DFT results

formula; symmetry; system; theory; remark; result
a-InGaZnO4 at a low density of 4.75 g/cm³; -; In atom (bonded to 6 O at 2.11 to 2.30 Å), pristine, quenched model 2; r²SCAN with semicore states; "such values missed their lab check, which had only other elements; a learned potential made the glass"; ¹¹⁵In nuclear quadrupole coupling constant (C_Q) 234 MHz
scandium trialuminide; Pm-3m, No. 221; vacancy-assisted Li migration, substitutional on the Al site, paired with V_Al; RPBE on r²SCAN geometries; not checked against measurements; vacancy–solute binding energy, positive for attraction -0.09 eV
oxidative addition reaction Ru(CO)3 + N2H4 → Ru(NH2)2(CO)3 in the gas phase; -; -; CCSD(T)//ωB97X-D3(BJ); the same calculation in ωB97M-V missed its lab check on transition metals' reaction enthalpies; ΔH of reaction at 298 K -244.9 kJ/mol
amorphous Ga2O3; -; "Ga atom (neighbours O at 1.87, 1.89, 1.89, 1.91 and 2.16 Å; nearest metal Ga at 2.80 Å; 4.59 Å from the defect) at an O vacancy (charge +1; the missing O was bonded to 3 Ga; nearest metals Ga at 1.7 Å, Ga at 2.3 Å, Ga at 3.1 Å, Ga at 3.3 Å and Ga at 3.6 Å)"; HSE06 on r²SCAN geometries; "not checked against measurements; a learned potential made the glass; this method's Ga and In couplings were 30 to 70% too small in two measured radicals; the isotropic part lacks core polarization; this form is never the stable one in HSE06"; "isotropic component of the ⁶⁹Ga hyperfine coupling tensor 41.2 MHz; principal value of A(⁶⁹Ga) with the smallest magnitude 39.4 MHz; ⁶⁹Ga hyperfine tensor eigenvalue of second-largest magnitude 39.8 MHz; ⁶⁹Ga hyperfine coupling Azz (largest-magnitude principal value) 44.4 MHz"
abstraction reaction MoCl5 + H → MoCl4 + HCl in the gas phase; -; -; ωB97X-D3(BJ); -; "q_Mo (Hirshfeld, product 1) 0.61 e; H-Cl distance (new bond, second product) 1.28 angstrom; Mayer bond order (MBO) of the newly formed H–Cl bond in the second product 0.99"
α-cristobalite SiO2(101) surface with a single-silanol density of 4.9 nm⁻²; -; "reaction O-SiMe2(NMe2)* + MeOH → O-SiMe2(OMe)* + HNMe2 (co-reactant's ligand exchange; following O-H* + SiMe2(NMe2)2 → O-SiMe2(NMe2)* + HNMe2; the grafted Si is bonded to one O of the surface), slab model with a 1.63 nm² lateral cell"; rev-vdW-DF2//r²SCAN+rVV10; "not checked against measurements; the by-product is still bonded"; energy of the adsorbed products relative to the separated reactants, before desorption 0.41 eV
bare Co(0001); -; "surface Co atom (bonded to 9 Co, and to N of the adsorbate; 0.4 Å above the adsorbate-free surface's top heavy atom) beside intact adsorbed SiMe3(NMe2), coverage 1.19 per nm²"; RPBE ΔSCF on r²SCAN+rVV10 geometries; "its lab check passed, but had no case like this; its calibration, in a metal, may not carry over; about the mean of a spin-split line"; Co 2p3/2 binding energy (referenced to the Fermi level, calibrated to one measured line) 778.08 eV
4H-carborundum; -; Mg replacing C, polytype 4H, Mg relaxed away from the quasi-cubic C position, defect charge +2, 2 unpaired electrons, phonon scattering by carriers excluded, mean over directions; r²SCAN + T-matrix and Boltzmann transport; "this method missed its lab check on dopants that give free carriers; the defect's scattering is probably a little low; leaves out scattering by the defect's spin or reorientation; may not be converged in the phonon mesh; rough, as it's largely extrapolated to long waves"; κL at 300 K with 1 × 10²¹ defects/cm³ 59.9 W m-1 K-1
gas-phase ion-pair formation e⁻ + Ni(C2Me2)(CO)2 → Ni(C2Me2)(CO)⁻ + CO⁺ + e⁻; -; C2Me2: 2-butyne; B2GP-PLYP-D3(BJ)//ωB97X-D3(BJ); "not checked against measurements; the double hybrid and the other functionals disagree; spin-contaminated"; thermodynamic threshold (T = 0 K) 16.34 eV
tetragonal polymorph of Hf0.25Zr0.75O2 (P42/nmc); -; fully relaxed, single Zr24Hf8O64 SQS; r²SCAN+rVV10; not checked against measurements; "bulk modulus (Voigt–Reuss–Hill average) 199 GPa; G_VRH 77 GPa"
C54-titanium disilicide; -; interstitial F atom, in the energetically most favorable arrangement on its migration route; r2SCAN; "a rival form or path lies close; not checked against measurements"; "lowest eigenvalue of the elastic dipole tensor (positive for lattice expansion) 10.5 eV; intermediate principal elastic dipole component (sign convention: positive = expansive) 11.2 eV; largest eigenvalue of the defect force-dipole tensor (positive when the defect expands the lattice) 19.3 eV"
amorphous indium gallium zinc oxide with an atomic ratio of In:Ga:Zn = 2:3:1; -; "O atom (bonded to 2 In, 1 Ga and 1 Zn; 3.69 Å from the defect) at an O vacancy holding one H (charge +1; as H on metal; the missing O was bonded to 2 In and 1 Ga; nearest metals Ga at 1.7 Å, In at 2.1 Å, In at 3.3 Å, In at 3.5 Å and Ga at 3.6 Å)"; LAK on r²SCAN geometries; "such values missed their lab check; a learned potential made the glass"; electric quadrupole coupling constant C_Q of the O-17 nucleus -2.48 MHz
dissociative attachment process e + SiOF2 → O + SiF2⁻ in the gas phase; -; -; PBE0-D3(BJ)//ωB97X-D3(BJ); not checked against measurements; thermodynamic threshold (T = 0 K) 4.66 eV
pseudomorphic Au on Ti(0001); -; -; r²SCAN+rVV10; -; biaxial misfit strain relative to the film's own fcc (111) plane (tensile positive) 1.0 %
amorphous HfO2 with 6.7 OH/nm²; -; "reaction [C4H9S]* + Hf(MeCp)2Me(OMe) → Me* + [C4H9S]Hf(MeCp)2(OMe) (Hf(MeCp)2Me(OMe) = methoxo(methyl)bis(methylcyclopentadienyl)hafnium) at a full inhibitor layer of butanethiol (bound by BuSH + OH* → C4H9S* + H2O; 3.3 per nm²), 1.19 nm² periodic slab, gas held at 10 Pa"; transition-state theory on optB88-vdW//r²SCAN+rVV10; "not checked against measurements; one patch of a glass that a learned potential made; with estimated vibrations"; "Arrhenius Ea of the reaction from the adsorbed state at 250 °C 1.72 eV; log10 of the forward rate constant from the adsorbed state (s⁻¹) at 250 °C -6.0; decadic logarithm of the reverse reaction rate constant, k in s⁻¹, at 250 °C 8.9; log10 of the reactive sticking probability at 250 °C -13.2"
encounter complex for gas-phase conversion of NbF5 and SiH(CH3)3 into NbHF4 and SiF(CH3)3 by ligand exchange; -; singlet spin state; ωB97X-D3(BJ); -; "silicon–fluorine distance for the bond that the reaction forms 3.12 angstrom; Si-F MBO (bond formed on reaction) 0.00"
perovskite compound LaScO3; -; stress-free Pnma structure, pseudocubic axes a ≤ b ≤ c, single domain, 0 K, constant strain; r²SCAN+rVV10 with its own Born charges and ε∞; -; "static dielectric constant along a 28.8; zero-frequency dielectric constant for E ∥ b 28.8; c-axis static dielectric constant 28.8"
hydrogen interstitial near the interface between orthorhombic Hf0.5Zr0.5O2(100) and amorphous SiO2; -; 1.4 Å into the amorphous SiO2 from interface 2, bonded to 1 O at charge +1, bonded to 1 Hf + 1 Zr at charge -1, Fermi level at the VBM of orthorhombic Hf0.5Zr0.5O2, against H2 molecules; r2SCAN; "one site in one model; its depth differs with its charge; not checked against measurements"; formation energy (q = -1) 4.49 eV
supported Co_3 cluster on the θ-TaN(0001) surface with a complete NH layer in the next N positions; -; prior to any reaction with the substrate; PBEsol; "the same calculation in r2SCAN+rVV10 missed its lab check; an idealized termination"; energy of the heaped or upright form less the flat-lying form 2.06 eV
AlClF* -> AlCl* + F* on γ-TiAl(110) with Al termination; -; -; harmonic transition-state theory on r²SCAN+rVV10//rev-vdW-DF2; "the same calculation in rev-vdW-DF2 missed its lab check on barriers; the slab's lower magnetic state isn't used"; "log10(kf/s⁻¹) at 200 °C 6.1; log10(kf/s⁻¹) at 300 °C 7.3; log10(kf/s⁻¹) at 400 °C 8.2; log₁₀(k_−1/s⁻¹), reverse step, per site with θ = 1 for each reacting adsorbate, T = 300 °C 10.7"
silicon carbodiimide nitride; Aea2, No. 41; Cl replacing N, substitutional site 8b, coordination number 1 with C ligands, mean bond length at the site 1.21 Å; HSE06; a further charge may be stable; "highest stable charge q 2 e; lower limit of the stable charge states 0.00 e"
bare W(110); -; ZrCl4 adsorbed, 1.13 nm² cell; r²SCAN+rVV10; the adsorbed molecule has a nearly broken bond; E_ads of the molecule (negative = bound) -3.44 eV
β-Si3N4(0001) with surface densities of 6.0 NH2/nm² and 6.0 NH/nm²; -; "etch step (*N)2Si(OH)2 + HCOOH(g) → (*N)Si(OCHO)(OH)2 + *NH (HCOOH breaking the Si-N back bond; once the site has reacted with 1 H2O; the site also has a dative bond to *NH2), periodic surface cell, 1.50 nm² in area"; r²SCAN+rVV10; -; "zero-point correction to the activation barrier from the adsorbed state -0.12 eV; ZPE(TS) − ZPE(separated reactants) -0.09 eV; ZPE correction to E_ads before reaction 0.03 eV; zero-point vibrational energy correction to the reaction energy, separated reactants to product 0.00 eV"
perovskite compound KTaO3; -; (001)-oriented film under -2% biaxial strain, space group P4mm, pseudocubic axes with a ≤ b, single domain, 0 K, constant strain; PBEsol; "the same calculation in r2SCAN+rVV10 missed its lab check; the cell is polar, so this may be a frozen ferroelectric's response; r2SCAN+rVV10 missed a lab check of how strain shifts anatase's soft mode; the soft mode is very sensitive to the pseudopotentials"; "out-of-plane polarization change ΔP⊥ under a field of 1 MV/cm applied in the softer sense 2.55 μC/cm2; energy stored per unit volume at a through-thickness field of 1 MV/cm of the softer polarity 1.31 J/cm³"